First-principles data

* H-Si(100) (2×1, singly terminated dimer atoms) relative to a-SiO₂ at a surface OH coverage of 4.1 nm⁻², initial uptake of HfI4 with no inhibitor, precursor at 10 Pa: transition-state theory on rev-vdW-DF2//r2SCAN+rVV10 (no better than guessing on published processes) (remark: this method missed its lab check on sticking probabilities; first steps on ideal surfaces, not a film's selectivity; one patch of a glass that a learned potential made; the limits are for a further step that takes 1 s or no time; the reference surface relaxed to a lower form; the slab has a lower form; this approach missed its lab check on selectivity) log10 relative uptake rate (H-terminated Si vs. SiO₂, 150 °C, lower limit) -20.3, log10 relative uptake rate (H-terminated Si vs. SiO₂, 250 °C, lower limit) -17.4, log10 relative uptake rate (H-terminated Si vs. SiO₂, 350 °C, lower limit) -15.3, log10 uptake rate ratio (H-terminated Si/SiO₂, 150 °C, upper bound) -12.4, log10 uptake rate ratio (H-terminated Si/SiO₂, 250 °C, upper bound) -11.1, log10 uptake rate ratio (H-terminated Si/SiO₂, 350 °C, upper bound) -10.0